First-principles data

Calculations on a neutral H interstitial in AuBiOS (space group Cmme) (32-atom cell, from the pure elements) with HSE06 (remark: doubtful: it includes the strain energy of another functional's geometry) yield a formation energy of 1.62 eV.
Calculations on SrAu₆Ge(112̄0) (space group R3̄m) (17.1 Å slab) with PET-OMat-S (machine-learned potential) yield a surface energy of 0.63 J/m2.
Calculations on a (100) thin film of BaCaZn (roughly 14 angstroms thick, using the ordered phase's crystallographic axes, outermost calcium atoms replaced by magnesium) with HISS+SOC yield a density of states within about 0.2 eV of the Fermi level of 0.830 states/eV per atom.
Calculations on neutral antisite Pd on the Sc sublattice in ScPdP (space group Pnma) (cell size N_atoms = 24) with r2SCAN yield a mean outward shift of the defect site's first shell of neighbours of -0.004 Å and a largest shift of a host atom of 0.126 Å.
With PBEsol, we obtain for a (100) film of CaCo4As2 (about 14 Å thick (on the ordered crystal's own axes), with P for the outermost As) a computed band gap of 0.00 eV.
With PBEsol, we obtain for an ultrathin sheet of Bi₅SbSe₃Te₆ (remark: doubtful) an ionization energy of 5.43 eV.
Calculations on MoWFe₄Pt₆ (space group I4/mmm) with EAM (force field) yield a transverse speed of sound in a polycrystal of 1.727 km/s and an elastic Debye temperature of 241.4 K.
Calculations on RbTlIn₂I₂Cl₂ (space group P2/m) with optB88-vdW yield a formation energy of -1.20 eV/atom.
Calculations on the (101) surface of Sr2YCu3O6 (space group P4/mmm) (7.1 Å film) with HSE06 yield a density of states within about 0.2 eV of the Fermi level of 0.243 states/eV per atom.
Calculations on Fe₂P₂O₇ (space group C2/m) with HSE06 yield a largest spin moment on one atom of 3.730 μB.
With HSE12s, we obtain for Rb₂FeH₄ (space group I4/mmm) a largest spin moment on one atom of 2.127 μB.
With PBEsol, we obtain for InHBr(001) (space group C2/m) (13.4 Å slab) a surface energy of 0.10 J/m2.
Calculations on In4NP3 (space group Amm2) with HSE06 yield a computed gap between filled and empty levels of 0.055 eV.
Calculations on a Cr substitutional on Mo (site 3 of 4) in ordered MoS₀.₅Se₁.₅ (space group Pmm2) (1 in every 8 substituted) with GW (G0W0 from r²SCAN) yield a computed widest gap near the Fermi level of 0.955 eV and a computed gap between filled and empty levels of 0.955 eV.
With r2SCAN, we obtain for a neutral Ru-on-Al antisite (next to 4 Al and 4 Ru) in TiRuAl2 (space group F-43m) (32-atom cell) a mean outward shift of the defect site's first shell of neighbours of 0.000 Å and a largest shift of a host atom of 0.056 Å.
With PBEsol, we obtain for HfTi2MoC2N2 (space group C2) a density of states within about 0.4 eV of the Fermi level of 0.367 states/eV per atom and an energy of mixing from Ti3MoC2N2 and Hf3MoC2N2 in the Imm2 structure of 32.78 meV/atom.
With B1WC, we obtain for a neutral As-on-P antisite in Rb2AsP2 (space group Fmmm) (50-atom cell) a computed widest gap near the Fermi level of 1.422 eV and a computed gap between filled and empty levels of 1.422 eV.
With PBEsol, we obtain for the (110) surface of Ba2MgBi2 (space group Cmc21) (19.2 Å film) an electron affinity of 2.31 eV.
Calculations on CrPd₈ (space group I4/mmm) with HSE03 (remark: not the ground state) yield a computed band gap of 0.00 eV.
Calculations on PtNiAl₂ (space group Fm3̄m) with HSE06 yield a computed band gap of 0.00 eV.
With HSE06, we obtain for ordered In₀.₅Ga₀.₅Te(101) (space group I4/mcm) (10.4 Å slab) an electron affinity of 4.13 eV.
Calculations on PtCuZn₃ (space group C2/c) with HISS yield a computed band gap of 0.00 eV.
With HSE06, we obtain for an Y substitutional on Pt in PtCu₃ (space group Pm3̄m) (1 in every 8 substituted) a substitution energy of 0.79 eV.
With optB86b-vdW, we obtain for a neutral La-on-Pt antisite (site 2 of 3) in La2Pt4Zn3Al (space group P-4m2) (30-atom cell, from the pure elements) (remark: doubtful: it includes the strain energy of another functional's geometry) a formation energy of 2.03 eV.